Calculated properties

We ran r2SCAN on Hf₂Pd₂Au (Cmcm) and found that its mean atomic volume is 18 Å3/atom. We ran PBEsol on CrIrNi(010) surface (P2₁/m) (slab thickness = 4.2 Å) and found that its D(E) averaged from about 0.2 eV below to about 0.2 eV above EF is 1.208 states/eV per atom. When a neutral lanthanum interstitial in La₂H₂Cl₃I (P3m1) (simulation box of 32 atoms) is calculated with HSE06+D3(BJ), the calculated HOMO-LUMO gap is 0.039 eV, the cell spin magnetic moment is 3 Bohr magnetons and the highest spin magnetic moment among all atomic sites is 0.336 Bohr magnetons. When Ca4La3YIr4Zn4 (C2) is calculated with r2SCAN, the D(E) averaged from about 0.4 eV below to about 0.4 eV above EF is 0.611 states/eV per atom and the alloy formation enthalpy from the Amm2 parent compounds CaLaIrZn and CaYIrZn is 0.900 meV atom⁻¹. We ran PBEsol on a neutral Ca-on-Ba antisite in BaCa3Pd (Pm-3m) (35-atom cell, from the pure elements) and found that its formation energy is 0.0 eV. We ran HLE16 on ScTaCo₂Bi₂(100) surface (Pmn2₁) (slab thickness = 8.6 Å) and found that its EA is 4.2 eV. When neutral tungsten on the molybdenum site (next to 1 Ge and 9 Si) in W₂Mo₂GeSi₇ (P4mm) (48-atom host supercell, chemical potentials taken from the elemental phases) is calculated with SOGGA (remark: doubtful: it includes the strain energy of another functional's geometry), the formation energy is 0.5 eV. When Nb₂IrCo₃(101̄0) surface (P6₃/mmc) (slab thickness = 12.3 Å) is calculated with r²SCAN+rVV10, the surface energy γ is 3.0 J/m^2. We ran r²SCAN+D3(BJ) on a neutral sulfur-site vacancy (site 5 of 6) in Cd₂Zn₅S₆Te (R3m) (42-atom host supercell, chemical potentials taken from the elemental phases) and found that its formation energy is 3.8 eV. We ran PBEsol on MnPt4PdAs (P4/mmm) and found that its D(E) averaged from about 0.4 eV below to about 0.4 eV above EF is 0.432 states/eV per atom, its spin polarisation of the electronic states near the Fermi level is 39.43 % and its highest spin magnetic moment among all atomic sites is 3.938 Bohr magnetons. We ran PBEsol on a neutral strontium-site vacancy in SrRh₂P₂ (I4/mmm) (25-atom host supercell, chemical potentials taken from the elemental phases) and found that its formation energy is 2.7 eV. When CoPt2Ni3 (Cm) is calculated with HISS, the calculated E_gap is 0.0 eV. We ran r2SCAN on a neutral germanium-site vacancy (site 4 of 7) in SnGe₇Se₃Te₅ (Pm) (32-atom host supercell, chemical potentials taken from the elemental phases) and found that its formation energy is 0.3 eV. When a 2D slab of TiSn₄S₅Se₅ (Cm) (1 ML) is calculated with rVV10, the formation energy per atom is -0.4 eV/atom. We ran TASK on S substituting for Se (site 2 of 3) in Pb4SnSe5 (R-3m) (5% S) and found that its calculated maximum gap around the Fermi energy is 1.056 eV and its calculated HOMO-LUMO gap is 1.056 eV. When La2Pd4InAl (P-3m1) is calculated with AM05, the D(E) averaged from about 0.4 eV below to about 0.4 eV above EF is 0.552 states/eV per atom.